reactant-side complex (gas-phase protolysis, SiH2Cl2 + N2H4 → SiH2ClNHNH2 + HCl), singlet state by ωB97X-D3(BJ) => Si–Cl distance (bond broken in the reaction) 2.08 Å, Mayer bond index of the Si-Cl bond that the reaction cleaves 1.05, H–N distance (bond broken in the reaction) 1.02 Å, Mayer bond index of the H-N bond that the reaction cleaves 0.99, distance between the Si and N atoms that become bonded in the reaction 2.28 Å, Mayer bond order of the Si–N bond formed in the reaction 0.37
transition state of the gas-phase reaction MoOF4 + SiCl(OSiH3)3 → Mo(OSi(OSiH3)3)ClF4, singlet path; second reactant: a molecular model of a chloride; surface modeled: silica by ωB97X-D3(BJ) => bond-breaking Si···Cl distance 2.44 Å, Mayer bond order (MBO) of the Si–Cl bond being broken 0.47, forming Mo–Cl bond length 2.46 Å, Mayer bond order of the incipient Mo···Cl bond 0.72, forming Si–O bond length 1.87 Å, Mayer bond order of the incipient Si···O bond 0.63
pre-reactive complex for gas-phase ligand exchange between RhCl(CO)2 and SiH2I2 to form RhI(CO)2 and SiH2ClI, singlet state by ωB97X-D3(BJ) => distance between the Si and Cl atoms that become bonded in the reaction 2.82 Å, Mayer bond order of the Si–Cl bond formed in the reaction 0.26
gaseous SiCl4, name: silicon tetrachloride by ωB97X-D3(BJ) => central atom–ligand distance d(Si–Cl) 2.017 Å, narrowest Cl–Si–Cl angle 109 °, maximum bond angle θ(Cl-Si-Cl) 110 °
gaseous SiClBr2I⁺, doublet, cation of: dibromochloroiodosilane by ωB97X-D3(BJ) => R_Si–Cl 1.977 Å, shortest Si–Br bond length (central atom to ligand) 2.128 Å, longest centre–ligand distance r_max(Si–Br) 2.204 Å, R_Si–I 2.471 Å, bromine–silicon–bromine angle 115 °, smallest Br–Si–Cl valence angle 114 °
SiCl4 + Si2H6 → SiH3SiCl3 + SiH3Cl silylation transition state in the gas phase, singlet PES by ωB97X-D3(BJ) => bond-breaking Si···Cl distance 2.31 Å, Mayer bond order (MBO) of the Si–Cl bond being broken 0.69, Si···Si distance (breaking bond) 2.51 Å, Mayer bond order of the scissile Si–Si bond 0.53, forming Si-Si bond distance 2.53 Å, Mayer bond index of the incipient Si–Si bond 0.56
gas-phase TS connecting the reactants SiCl(CH3)3 and Si(NH2)3 with the products Si(CH3)3 and SiCl(NH2)3, doublet path; second reactant: a molecular model of a K centre, which is a threefold Si with an unpaired electron; surface modeled: silicon nitride by ωB97X-D3(BJ) => bond-breaking Si···Cl distance 2.53 Å, Mayer bond order (MBO) of the Si–Cl bond being broken 0.48, forming Si–Cl bond length 2.51 Å, Mayer bond order of the incipient Si···Cl bond 0.44
gas-phase proton-transfer reaction Si(CH3)4 + HCl → SiCl(CH3)3 + CH4 by ωB97X-D3(BJ) => d(Si–Cl) of the new bond in the first product 2.08 Å, Mayer bond order between the newly bonded Si and Cl atoms in the first product 1.09, Hirshfeld charge of Si in the first product 0.39 e, r(H–C) for the bond formed in the second product 1.10 Å, Mayer bond order of the new H-C bond in the second product 1.00
saddle point for the gas-phase SiCl(CH3)3 + Si2H6 → SiH(CH3)3 + SiH3SiH2Cl ligand-exchange reaction, singlet PES by ωB97X-D3(BJ) => bond-breaking Si···Cl distance 2.67 Å, Mayer bond order (MBO) of the Si–Cl bond being broken 0.36, bond-breaking Si···H distance 1.57 Å, Mayer bond order (MBO) of the Si–H bond being broken 0.53, forming Si–H bond length 1.65 Å, Mayer bond order of the incipient Si···H bond 0.41